Calculated properties

With ωB97M-V/SMD//B3LYP-D4 with no outer waters, we obtain for [PtCl2(OH)2(H2O)2] (solvent: water) (S = 0 state in an octahedral environment) a Wiberg index for the platinum–chlorine bond of 0.47, a WBO(Pt–OH) of 0.62 and a platinum–water Wiberg bond order (WBO) of 0.27.